[DFT (r2SCAN)] Ir6In2SnB3 [P-62m], nonmagnetic calculation: formation energy from the elements = -0.28 eV/atom
[DFT (r2SCAN)] CuCd2InS4 [I-42m]: calculated dE_g/d ln V = -3.26 eV, pressure coefficient of the energy gap (dE_g/dp) = 49.2 meV per GPa, calculated volume deformation potential of the minimum direct band gap = -3.26 eV
[DFT (r2SCAN)] Sr5Cu12HgSi6Se24 [C2], (001) slab: electron work function = 4.31 eV
[DFT (r2SCAN)] W2NiRu [Cmcm], (110) surface, no spin: electron work function = 4.67 eV
[DFT (r2SCAN)] ordered Hf0.5Zr0.5N [I41/amd], H interstitial (H_i): H–host binding energy for a single guest atom = -1.43 eV, relaxation volume of one H interstitial = 3.1 Å3, H-induced change in net cell magnetic moment (one atom added) = 0.00 μB
[DFT (r2SCAN)] NdSm2Ta3O12 [C2/c]: electronic contribution to the dielectric constant = 4.30, frequency of the lowest-lying optic mode at the zone centre = 81 cm^-1, max. Gamma-point phonon frequency (incl. LO/TO splitting) = 826 cm^-1
[DFT (r2SCAN)] VAl [P4/mmm]: mass density = 4.38 g cm⁻³, formation energy ΔEcp relative to the most competing phases = 49 meV/atom, cohesion energy = 4.43 eV/atom, N(EF) = 0.52 per eV per atom
[hybrid DFT (HSE06)] Cs4SnGeSi2 [C2/c]: calculated energy gap = 1.41 eV
[r2SCAN+rVV10] In2Ta3S6 [R32], (0001) surface: surface energy per unit area = 0.22 J/m²
[r2SCAN+D4] hafnium(IV) telluride [P-3c1]: calculated energy gap = 0.00 eV
[DFT (r2SCAN)] PbTi3O7 [P21/m], (011) slab: surface energy per unit area = 0.70 J/m²
[DFT (r2SCAN)] In31MoO32 [P4mm]: mass density = 5.95 g cm⁻³, formation energy ΔEcp relative to the most competing phases = 31 meV/atom, cohesion energy = 4.19 eV/atom
[DFT (PBEsol)] Co2Zn2N [P4/mmm]: modulus of rigidity = 60 GPa, Young's modulus of elasticity = 164 GPa
[DFT (r2SCAN)] TaFeCo [Imma], (013) slab: electron work function = 4.36 eV
[r2SCAN+rVV10] Sc18Sn4N17 [P-3m1], (0001) surface: surface energy per unit area = 0.52 J/m²
[r2SCAN+rVV10] Ru4Zn2SnGe [P4/mmm] (remark: the magnetic order is undecided): net magnetic moment μ = 0.13 μB per atom